DFT results

F/a-Al2O3 at 7.2 F atoms nm⁻², surface Al atom (bonded to F and 4 O; 2.0 Å below the surface's top heavy atom) | r2SCAN ΔSCF on r2SCAN+rVV10 geometries (remark: its lab check passed, but had no case like this; one small patch, and a learned potential made the glass; the surface is metastable, as it has a lower form) | binding energy offset of the aluminum 2p3/2 photoemission peak from the substrate's own peak 0.92 eV | initial-state Al 2p3/2 chemical shift referenced to the substrate signal 0.64 eV | relaxation contribution to the Al 2p3/2 chemical shift with respect to the substrate peak 0.28 eV